First-principles data

* In3GaSb4 (space group Pm-3m): SevenNet-0 (machine-learned potential) formation enthalpy 0.0 eV atom⁻¹
* Co3CdN (space group Pm-3m), C substituting for N, 1 in 7: PBEsol DOS near EF (about ±0.4 eV) 1.065 states/eV per atom, degree of spin polarisation around EF -37.65 %, total magnetization of the cell 20.07 μB, largest local magnetic moment (spin contribution) 0.984 μB
* rhodium niobium oxide RhNbO₄ (space group No. 13), (001) surface, 5.1 Å film: HSE06 mean nearest-neighbour distance 1.864 Å, film thickness measured between the outermost atomic centers 4.167 Å, minimum distance between any two atoms 1.807 Å
* Bi₂CSc₂Ti₂, film with its surfaces parallel to the (001) planes, about 15 Å thick (on the ordered crystal's own axes): PBEsol DOS near EF (about ±0.2 eV) 0.724 states/eV per atom